Within r2SCAN+U, triclinic Nb6Cu11O26 [No. 2] is found to have a G of 41 GPa and an E of 106 GPa.
orthorhombic Pt3Sr2 [No. 64] was studied in DFT-r2SCAN, where its G equals 35 GPa and its E equals 93 GPa.
TiMoN2 [P63/mmc] was studied in DFT-r2SCAN, where its G equals 139 GPa and its E equals 364 GPa.
Within DFT-r2SCAN, orthorhombic Ni3ZrGe2 [No. 62] is found to have a G of 52 GPa and an E of 140 GPa.
Within DFT-r2SCAN, kagome Sn2Fe3 [No. 166] is found to have a G of 42 GPa and an E of 108 GPa.
tetragonal Zr2P3S [No. 99] was studied in DFT-r2SCAN, where its G equals 76 GPa and its E equals 192 GPa.
cubic Ni3Zr3Sb4 [No. 220] was studied in DFT-PBEsol, where its G equals 74 GPa and its E equals 187 GPa.
Within r2SCAN+rVV10, SrCu3Se3 [R-3] is found to have a G of 21 GPa and an E of 56 GPa.
Within DFT-r2SCAN, antifluorite Li2Te is found to have a G of 20 GPa and an E of 48 GPa.
Within DFT-r2SCAN, monoclinic CuLaSe2 [No. 14] is found to have a G of 33 GPa and an E of 85 GPa.
Within DFT-r2SCAN, hexagonal Sc10Ge3Sb3 [No. 189] is found to have a G of 58 GPa and an E of 142 GPa.
Within DFT-r2SCAN, orthorhombic GaTa6C4 [No. 63] is found to have a G of 147 GPa and an E of 371 GPa.
Within DFT-r2SCAN, monoclinic Ni7Si3 [No. 12] is found to have a G of 77 GPa and an E of 206 GPa.
Within r2SCAN+rVV10, triclinic InLa3Te6 [No. 2] is found to have a G of 21 GPa and an E of 54 GPa.
trigonal Cu3CsO2 [No. 164] was studied in r2SCAN+U, where its G equals 10 GPa and its E equals 27 GPa.
orthorhombic HfCaO3 [No. 63] was studied in DFT-r2SCAN, where its G equals 78 GPa and its E equals 199 GPa.
Within r2SCAN+rVV10, CaHgSn [P63mc] is found to have a G of 32 GPa and an E of 80 GPa.
Within r2SCAN+rVV10, CaTi2O5 [Pbam] is found to have a G of 71 GPa and an E of 183 GPa.
Within r2SCAN+rVV10, trigonal ScTe2 [No. 164] is found to have a G of 6 GPa and an E of 16 GPa.
Within DFT-r2SCAN, hexagonal ordered Hg0.25Cd0.75 [No. 194] is found to have a G of 11 GPa and an E of 30 GPa.
Within r2SCAN+rVV10, cinnabar (HgS) [No. 154] is found to have a G of 15 GPa and an E of 37 GPa.
Within r2SCAN+rVV10, monoclinic SiS2O8 [No. 15] is found to have a G of 13 GPa and an E of 32 GPa.
orthorhombic Mn3LaBa2O7 [No. 47] was studied in DFT-r2SCAN, where its G equals 70 GPa and its E equals 176 GPa.
Within DFT-r2SCAN, Fe5Al6 [I4/mmm] is found to have a G of 99 GPa and an E of 234 GPa.
tetragonal MoTa4 [No. 139] was studied in DFT-r2SCAN, where its G equals 58 GPa and its E equals 159 GPa.
orthorhombic SnPdCa [No. 62] was studied in r2SCAN+rVV10, where its G equals 27 GPa and its E equals 73 GPa.
Within DFT-r2SCAN, tetragonal Nb3Ge2 [No. 127] is found to have a G of 96 GPa and an E of 245 GPa.
orthorhombic AlGa2Er6 [No. 62] was studied in r2SCAN+rVV10, where its G equals 32 GPa and its E equals 82 GPa.
orthorhombic MoNa3O4 [No. 31] was studied in r2SCAN+U+rVV10, where its G equals 18 GPa and its E equals 48 GPa.
tetragonal LaCa4Te5 [No. 139] was studied in DFT-PBEsol, where its G equals 26 GPa and its E equals 65 GPa.
Within r2SCAN+U, cubic FeCu6O8 [No. 225] is found to have a G of 39 GPa and an E of 108 GPa.
Within r2SCAN+rVV10, In5Se8 [F-43m] is found to have a G of 9 GPa and an E of 26 GPa.